Compound  Space group  Theory  Remark  Result
SrRh4Ge6  I-42m  r²SCAN  -  400–700 nm absorption cross section per volume of a sphere in water in the small-particle limit 9.7 μm²/μm³; 700–1350 nm absorption cross section per volume of a sphere in water in the small-particle limit 3.8 μm²/μm³
Ag2Zn2Sn  No. 127  r²SCAN  -  400–700 nm absorption cross section per volume of a sphere in water in the small-particle limit 8.0 μm²/μm³; 700–1350 nm absorption cross section per volume of a sphere in water in the small-particle limit 1.8 μm²/μm³
BaIr  P63/mmc  r²SCAN  -  modulus of elasticity in shear 21.2 GPa; Young's modulus 57.2 GPa; Poisson ratio (ν) 0.35; crystal density 9.03 g/cm^3; bulk modulus B 57.1 GPa; universal anisotropy index (5G_V/GR + KV/KR − 6) 4.0
LaNiZnAl  No. 160  r²SCAN  metallic, and in good metals electrons carry most of the heat  electronic thermal conductivity from the Wiedemann–Franz law at room temperature 11 W/m-K; B/G ratio 2.79; longitudinal wave velocity 4.34 km/s; speed of sound (transverse waves) 2.13 km/s; average elastic wave velocity vm 2.40 km/s; TD 263 K; minimum lattice contribution to the thermal conductivity 0.65 W/m-K